Calculated properties

LAK gives Mn4Al3GaGe4 [I4mm] a net magnetic moment μ of 0.95 μB per atom.

MACE-MPA-0 (machine-learned potential) gives LuScTi4Co6 [I4/mmm] a minimum optical phonon frequency ω_min at the Γ point (imaginary modes negative) of 73.90 cm^-1.

rVV10 gives InSiTe2S [C2] (remark: without LO-TO splitting) a highest phonon wavenumber at q = 0 (without LO–TO splitting) of 496 cm^-1.

WC predicts that RbAsCl3F [P1, No. 1] (under biaxial strain of -4.5% in the (001) plane) has a theoretical smallest valence-to-conduction band gap at the same k-point of 3.700 eV.

r2SCAN meta-GGA gives CsIrS2 [R3m] a mean atomic volume of 22.6 Å³ per atom.

DFT-LDA gives GeSb2Se4 [R-3m, No. 166] (at 1.5 GPa) a mean atomic volume of 23.6 Å³ per atom.

SevenNet-0 (machine-learned potential) predicts that Ba2ScTaO6 [P4/mmm] has a bulk modulus K of 141 GPa.

GGA-PBEsol gives CoCrO3 [R-3, No. 148] a density ρ of 5.944 g cm⁻³, an avg. NN distance r_NN of 1.913 Å, a unit-cell parameter a of 4.861 Å, a cell parameter along the c axis of 13.02 Å and an average of the 6 shortest interatomic distances from the Cr site of 1.958 Å.

PET-OMAD-S (machine-learned potential) predicts that Mg2HgGe [Fm-3m, No. 225] has a Hill-averaged shear modulus G_H of 9.34 GPa, a VRH Young's modulus of 26.44 GPa, an elastic constant C11 of 62.25 GPa, an elastic constant C12 of 46.65 GPa, an elastic constant C44 of 10.54 GPa and a Poisson's ratio (Voigt–Reuss–Hill average) of 0.415.

DD-RSH-CAM predicts that MgZn4S4Se [R3m] has a theoretical electronic band gap of 3.47 eV.

revTPSS predicts that ScGaAl3N5 [Imm2] has a m_e* of 0.48 m₀.

PET-OMat-S (machine-learned potential) gives Ga2Al2AsBi3 [P3m1, No. 156] (using the Ga2Al2AsSb3 cell parameters) a minimum optical phonon frequency ω_min at the Γ point (imaginary modes negative) of 21.13 cm^-1.

SevenNet-0+D3(BJ) (machine-learned potential) gives Be3PbS3Se [P3m1, No. 156] an elastic constant C11 of 109.0 GPa, an elastic constant C12 of 43.93 GPa, an elastic constant C13 of 37.72 GPa, an elastic constant C33 of 140.9 GPa and an elastic constant C44 of -32.91 GPa.

HSE06+D3(BJ) predicts that CuCl3 [C2/m, No. 12] (remark: not the ground state) has a theoretical electronic band gap of 1.31 eV.

GGA-PBEsol gives ScW2Al4 [I4/mmm, No. 139] a D(E) averaged from about 0.2 eV below to about 0.2 eV above E_F of 0.483 states/eV per atom, a Hill-averaged shear modulus G_H of 95.77 GPa, a VRH Young's modulus of 237.9 GPa, an elastic constant C11 of 262.2 GPa, an elastic constant C12 of 113.0 GPa and an elastic constant C13 of 67.70 GPa.

GGA-PBEsol gives ordered MgMnSi0.75Ge0.25 [I4mm, No. 107] (uniaxial [110] strain of +1.5%) (remark: not the ground state; without LO-TO splitting) a highest phonon wavenumber at q = 0 (without LO–TO splitting) of 376 cm^-1.

MACE-MPA-0+D3(BJ) (machine-learned potential) gives Sr2LaNbO6 [Fm-3m] a mean atomic volume of 16.0 Å³ per atom.

optB88-vdW gives ordered Al0.75In0.25Se [Pm-3m, No. 221] (uniaxial [110] strain of +1.6%) a mean atomic volume of 23.3 Å³ per atom.

r2SCAN meta-GGA gives YBi3O4Se2 [Amm2, No. 38] (under biaxial strain of -1% in the (001) plane) a minimum optical phonon frequency ω_min at the Γ point (imaginary modes negative) of 62.24 cm^-1, an average high-frequency dielectric constant of 8.944 and a n_avg (long-wavelength limit, mean over directions) of 2.991.

r2SCAN meta-GGA gives Ca2PdZn2 [Immm] a bulk resistivity at room temperature of 19.6 uOhm cm.

rMGGAC gives ilmenite-type CaSnO3 (under biaxial strain of -2% in the (0001) plane) (remark: doubtful: the run may have ended in a false, metastable or unconverged electronic or spin state) a theoretical smallest valence-to-conduction band gap at the same k-point of 4.620 eV.

PET-OMAD-S (machine-learned potential) gives ordered ZnS0.5Se0.5 [P-4m2, No. 115] (under biaxial strain of +2.4% in the (001) plane) a mean atomic volume of 21.1 Å³ per atom.

r2SCAN meta-GGA gives CaAl2P2 [R-3m, No. 166] a harmonic average of the effective mass of holes over crystal directions of 0.242 m₀.

MACE-MPA-0 (machine-learned potential) gives BaSr2CdTe4 [P2/m, No. 10] an E_f of -1.34 eV/atom.

HSEsol predicts that Ca4PdPtAu2P4 [Imm2, No. 44] has a Ca2PdAuP2–Ca2PtAuP2 mixing energy (P-6m2 endmembers as reference) of -2.085 meV atom⁻¹.

PET-MAD-S 1.6 (machine-learned potential) gives ordered Zn0.5Hg0.5Se [Cm, No. 8] a mean atomic volume of 26.0 Å³ per atom.

rev-vdW-DF2 gives PbTe [P6_3/mmc, No. 194] (under biaxial strain of +2.4% in the (11-20) plane) a minimum optical phonon frequency ω_min at the Γ point (imaginary modes negative) of -51.49 cm^-1.

GGA-PBEsol gives V5Fe3 [Cmmm, No. 65] a D(E) averaged from about 0.4 eV below to about 0.4 eV above E_F of 1.234 states/eV per atom, a spin polarisation in the vicinity of the Fermi level of 6.53 %, a highest Γ-point phonon frequency of the simulation cell of 327.1 cm^-1 and a largest single-site spin moment (m_max) of 0.182 Bohr magnetons.

GGA-PBEsol gives Sr2CdO2Br2 [C2/m, No. 12] (remark: doubtful: two programs disagree under PBEsol) a harmonic average of the effective mass of holes over crystal directions of 1.956 m₀.

MS-B86bl gives Mg8Ir2MnCu [P422] (remark: not the ground state) a theoretical electronic band gap of 0.00 eV.

r2SCAN meta-GGA predicts that Na2InI3 [Immm, No. 71] has a density ρ of 4.038 g cm⁻³, an avg. NN distance r_NN of 3.245 Å, a unit-cell parameter a of 4.646 Å, a b-axis lattice constant of 6.734 Å, a cell parameter along the c axis of 14.23 Å and an average of the 6 shortest interatomic distances from the In site of 3.431 Å.

r2SCAN meta-GGA predicts that MgRh2CuB [P4/mmm, No. 123] has a mean atomic volume of 13.0 Å³ per atom.